At the PET-OMat-S (machine-learned potential) level, intermetallic ScTiCoIn in P4mm, No. 99 shows an arithmetic mean of the Voigt and Reuss shear moduli of 30.74 GPa, an aggregate Young's modulus Y (VRH) of 83.26 GPa, a c11 of 135.6 GPa, a c12 of 61.90 GPa, a c13 of 84.37 GPa and a c33 of 125.5 GPa. At the PET-OMAD-S (machine-learned potential) level, PbCd3SeTe3 in R3m shows a minimum optical phonon frequency ω_min at the Γ point (imaginary modes negative) of 16.76 cm^-1. According to LAK, BaSrNb4O12 (barium strontium niobium oxide) in P2/m, No. 10 (-2.4% biaxial strain in the (100) plane) has a computed min. direct gap of 3.870 eV. Experimentally, unstrained Ba0.5Sr0.5Nb2O6 (alloy, P4bm) has a smallest direct gap of 4.4 eV (photoelectrolysis quantum efficiency). At the mBEEF level, CaSnS2 (calcium tin sulfide) in Fd-3m, No. 227 shows a directionally averaged hole effective mass (harmonic mean) of 0.564 m_0. According to SevenNet-0 (machine-learned potential), intermetallic TaAu2 in Cmmm, No. 65 (remark: without LO-TO splitting) has a maximum zone-center phonon frequency (no LO-TO splitting) of 147 cm^-1. At the PET-MAD-S 1.6 (machine-learned potential) level, Ta4Mo3 in I4/mmm shows a bulk elastic modulus of 177 GPa. At the DFT (PBEsol) level, CdSn3TeSe3 in Amm2, No. 38 shows an average volume per atom of 27 Å³ per atom. At the PET-OMAD-S (machine-learned potential) level, Zn4S2SeTe in Pm, No. 6 (remark: without LO-TO splitting) shows a maximum zone-center phonon frequency (no LO-TO splitting) of 306 cm^-1. At the DFT (r2SCAN) level, intermetallic Hf4IrZn3 in Pmmm, No. 47 shows a bulk elastic modulus of 142 GPa. At the DFT (PBEsol) level, intermetallic Ti2PdNi3Al2 in P3m1, No. 156 shows a mean density of states in a window of roughly ±0.2 eV centred on EF of 0.708 states/eV per atom. At the DFT (PBEsol) level, K2SrCd2Te4 in C2/m (-2.4% biaxial strain in the (010) plane) shows a conduction-band effective mass of 0.18 m_0. At the DFT (PBEsol) level, intermetallic CoInPd4 in Pm, No. 6 shows a mass density of 11.21 g cm⁻³, an average nearest-neighbor distance ⟨dNN⟩ of 2.645 Å, a unit-cell edge length a of 4.661 Å, a b-axis length of 2.851 Å, a lattice parameter c of 6.686 Å and an angle β between the conventional lattice vectors a and c of 91.08 °. At the RPA@r2SCAN level, CaScS2 (calcium scandium sulfide) in R-3m, No. 166 shows a formation enthalpy of -2.2 eV/atom. At the DFT (r2SCAN) level, MnPtCoGe (manganese platinum cobalt germanide) in F-43m, No. 216 shows a net magnetization of 1.5 μB/atom. According to DFT (r2SCAN), kyanite (Al2SiO5) in P-1, No. 2 (-2.4% biaxial strain in the (100) plane) has a conduction-band effective mass of 0.42 m_0. At the hybrid DFT (HSE06) level, Fe3N2 (iron nitride) in R-3c, No. 167 shows a minimum optical phonon frequency ω_min at the Γ point (imaginary modes negative) of -208.3 cm^-1. At the SevenNet-l3i5 (machine-learned potential) level, Sc5Hf3C8 (scandium hafnium carbide) in R-3m, No. 166 shows an arithmetic mean of the Voigt and Reuss shear moduli of 126.7 GPa, an aggregate Young's modulus Y (VRH) of 306.3 GPa, a c11 of 342.6 GPa, a c12 of 87.45 GPa, a c13 of 96.58 GPa and a c33 of 330.0 GPa. At the PET-OMAD-S (machine-learned potential) level, Zr4AuHgC2 (zirconium gold mercury carbide) in P-6m2, No. 187 shows a minimum optical phonon frequency ω_min at the Γ point (imaginary modes negative) of 46.07 cm^-1. At the DFT (PBEsol) level, Mg5HgSTe5 in Pmm2 (on the lattice of Cd5HgSTe5) shows a directionally averaged hole effective mass (harmonic mean) of 0.415 m_0. At the LAK level, HfWO4 (hafnium tungsten oxide) in P4/nmm, No. 129 (remark: doubtful: it includes the strain energy of another functional's geometry) shows a formation enthalpy of -2.7 eV/atom. At the HSE06+D3(BJ) level, TaW3Se8 (tantalum tungsten selenide) in P-6m2, No. 187 (-1% uniaxial strain along [11-20]) shows a computed band gap of 0.0 eV. At the DFT (PBEsol) level, LaCsSeTe in R3m shows a computed min. direct gap of 2.002 eV. According to HSE06+D3(BJ), C10H10I4N2Zn in P21/c (remark: doubtful: the cell isn't fully relaxed) has a computed min. direct gap of 2.125 eV and a directionally averaged hole effective mass (harmonic mean) of 6.024 m_0. At the EV93 level, CO2 in C2/c, No. 15 shows a conduction-band effective mass of 0.72 m_0. At the hybrid DFT (HSE06) level, Sc3PtMn2 in P4/mmm shows a net magnetization of 1.3 μB/atom. At the DFT (r2SCAN) level, GaAl2B2Sb5 in R3m, No. 160 (R3m order with 20% unlike pairs) shows a computed band gap of 0.0 eV. At the DFT (LDA) level, Ir3Rh3Al2 in Pmmm shows a mean density of states in a window of roughly ±0.2 eV centred on EF of 0.934 states/eV per atom. At the SevenNet-0 (machine-learned potential) level, intermetallic BaIrGa2 in Cmmm, No. 65 shows an average volume per atom of 24 Å³ per atom. According to SCAN, Ta2IrGe2 (tantalum iridium germanide) in P4/mbm, No. 127 (remark: doubtful: it includes the strain energy of another functional's geometry) has a formation enthalpy of -0.2 eV/atom. According to rev-vdW-DF2, HfZrSn2S8 (hafnium zirconium tin sulfide) in P2/m, No. 10 has an average volume per atom of 23 Å³ per atom. According to DFT (PBEsol), NbAu3 in Pmmn has a mean density of states in a window of roughly ±0.2 eV centred on EF of 0.373 states/eV per atom, an arithmetic mean of the Voigt and Reuss shear moduli of 66.91 GPa, an aggregate Young's modulus Y (VRH) of 180.2 GPa, a Poisson's ratio (Hill) of 0.347, a longitudinal wave velocity of the polycrystalline aggregate of 4.130 km/s and a polycrystalline transverse sound velocity of 1.999 km/s. According to SevenNet-l3i5 (machine-learned potential), YScAl2N4 in R3m has a c44 of 108.0 GPa, a Poisson's ratio (Hill) of 0.298, a longitudinal wave velocity of the polycrystalline aggregate of 8.149 km/s, a polycrystalline transverse sound velocity of 4.370 km/s and a Debye temperature derived from elastic moduli of 659.0 K.